AgAl (space group P-6m2) (+0.8% uniaxial strain along [0001]) was studied in DFT (LDA), where its N(E) within ~0.2 eV of EF equals 0.265 states/eV per atom and its mean carrier speed at the Fermi energy equals 9.793 10⁵ m/s.

Nb3CN (space group R3m, No. 160) was studied in DFT-PBE, where its N(E) within ~0.2 eV of EF equals 0.544 states/eV per atom.

Within DFT-PBE, RuPtNiAl3 (space group P4mm, No. 99) is found to have a N(E) within ~0.2 eV of EF of 0.294 states/eV per atom, a directionally averaged bare plasma frequency of 5.168 eV, a basal-plane Drude plasma energy ħω_p of 5.819 eV, an ωp ∥ c of 3.521 eV, a ρ × λ (directional average) of 13.16 10⁻¹⁶ Ω m² and a product of resistivity and electron mean free path in the ab plane of 10.19 10⁻¹⁶ Ω m².

γ′-Cu3Al was studied in DFT (LDA), where its N(E) within ~0.2 eV of EF equals 0.312 states/eV per atom.